DFT results

We ran HSE06 on r²SCAN geometries on an O atom (neighbours Ga at 1.85 Å (which has 4 O), Ga at 1.86 Å (4 O), Zn at 2.03 Å (4 O); 3.43 Å from the defect) at an O vacancy (charge 0; the missing O was bonded to 1 In, 1 Ga and 1 Zn; nearest metals In at 1.3 Å, Ga at 1.7 Å, Zn at 3.2 Å, In at 3.4 Å and Zn at 3.5 Å) in amorphous oxide with a metal composition of In:Ga:Zn = 1:2:1 (remark: such values missed their lab check; a learned potential made the glass; includes a lasting rearrangement of the glass) and found that its ¹⁷O quadrupolar coupling constant C_Q is 5.54 MHz and its EFG asymmetry parameter η is 0.50.
When an O atom (bonded to 2 In and 1 Ga at 1.93 to 2.12 Å) in amorphous In-Ga oxide (In:Ga = 1:1) (defect-free, quenched sample 5) is calculated with DFT-r2SCAN (remark: such values missed their lab check; a learned potential made the glass), the ¹⁷O quadrupolar coupling constant C_Q is 2.50 MHz and the EFG asymmetry parameter η is 0.86.
We ran LAK on r²SCAN geometries on an O atom (bonded to 1 In and 3 Zn; 3.88 Å from the defect) at interstitial H (charge -1; as a hydroxyl; nearest metals Zn at 2.4 Å, Zn at 2.6 Å, In at 2.7 Å, In at 2.8 Å and In at 2.8 Å) in amorphous In-Zn oxide (In:Zn = 2:1) (remark: such values missed their lab check; a learned potential made the glass; it may ionize in a larger cell; metals trap two of the electrons, and in HSE06 such forms are almost never as stable as charge +1) and found that its ¹⁷O quadrupolar coupling constant C_Q is 1.18 MHz.
When an O atom (bonded to 1 In and 3 Zn; 3.35 Å from the defect) at an O vacancy with one H 3.6 Å away (charge -1; as H on metal; the missing O was bonded to 1 In, 2 Ga and 1 Zn; the metals nearest to the vacant site are Ga at 1.3 Å, In at 1.7 Å, Zn at 2.7 Å, Ga at 3.1 Å and Zn at 3.3 Å) in amorphous In-Ga-Zn oxide (In:Ga:Zn = 2:1:3) is calculated with LAK on r²SCAN geometries (remark: such values missed their lab check; a learned potential made the glass; metals trap two of the electrons, and in HSE06 such forms are almost never as stable as charge +1), the ¹⁷O quadrupolar coupling constant C_Q is -3.13 MHz.
We ran HSE06 on r²SCAN geometries on an O atom (bonded to 2 Ga and 1 Zn; 3.33 Å from the defect) at an O vacancy holding one H (charge -1; as H on metal; the missing O was bonded to 3 Ga; nearest metals Ga at 1.9 Å, Ga at 2.0 Å, Ga at 2.5 Å, Ga at 2.9 Å and Zn at 3.0 Å) in gallium zinc oxide (amorphous, 5 Ga per 1 Zn) (remark: such values missed their lab check; a learned potential made the glass; metals trap two of the electrons; includes a lasting rearrangement of the glass) and found that its ¹⁷O quadrupolar coupling constant C_Q is 5.84 MHz.
When an O atom (bonded to 2 Ga and 1 Zn; 3.11 Å from the defect) at an O vacancy holding one H (charge -1; as H on metal; the missing O was bonded to 1 In, 1 Ga and 1 Zn; nearest metals Ga at 1.6 Å, In at 1.9 Å, Zn at 1.9 Å, Ga at 3.2 Å and In at 3.5 Å) in amorphous InGaZnO₄ quenched at 3 K/ps is calculated with HSE06 on r²SCAN geometries (remark: such values missed their lab check; a learned potential made the glass; metals trap two of the electrons, and in HSE06 such forms are almost never as stable as charge +1; includes a lasting rearrangement of the glass; the sign means little, as η is near 1), the ¹⁷O quadrupolar coupling constant C_Q is -5.19 MHz.
When an O atom (bonded to 1 In, 1 Ga and 2 Zn; 3.86 Å from the defect) at interstitial H (charge -1; as a hydroxyl; nearest metals Ga at 2.3 Å, Ga at 2.4 Å, In at 2.8 Å, In at 2.8 Å and Zn at 2.9 Å) in amorphous oxide with a metal composition of In:Ga:Zn = 1:1:2 is calculated with LAK on r²SCAN geometries (remark: such values missed their lab check; a learned potential made the glass; it may ionize in a larger cell; metals trap two of the electrons, and in HSE06 such forms are almost never as stable as charge +1; includes a lasting rearrangement of the glass), the ¹⁷O quadrupolar coupling constant C_Q is 2.85 MHz.
When an O atom (bonded to 3 Ga; 3.05 Å from the defect) at an O vacancy holding one H (charge +1; as H on metal; the missing O was bonded to 4 Ga; nearest metals Ga at 1.9 Å, Ga at 2.2 Å, Ga at 2.3 Å, Ga at 2.5 Å and Ga at 3.3 Å) in amorphous In-Ga oxide (In:Ga = 1:5) is calculated with HSE06 on r²SCAN geometries (remark: such values missed their lab check; a learned potential made the glass; the sign means little, as η is near 1), the ¹⁷O quadrupolar coupling constant C_Q is -5.22 MHz.